monoclinic ZrO2 (P21/c), vacancy of O next to a vacancy of Zr, charge -2, on the O site with 3 Zr at 2.05 to 2.16 Å, atom: Zr with 7 O at 1.94 to 2.36 Å, 3.9 Å from the defect by PBEsol ΔSCF on r2SCAN geometries (remark: such values missed their lab check, which had only other elements) → binding-energy shift of the Zr 3d photoemission peak from its position in the defect-free material -0.68 eV
orthorhombic Hf0.5Zr0.5O2(100) on amorphous SiO2, Zr atom (bonded to 6 O at 2.06 to 2.33 Å; 2.3 Å from the defect's centre; 0.9 Å into the orthorhombic Hf0.5Zr0.5O2 from the interface) at an O vacancy (charge -2; 0.3 Å into the orthorhombic Hf0.5Zr0.5O2 from the interface) in a stack by HSE06 ΔSCF (remark: atoms' shifts narrowly missed their lab check; one small model of the interface; the alloy is an ordered stand-in) → defect-induced shift in the Zr 3d binding energy of the same atom -2.20 eV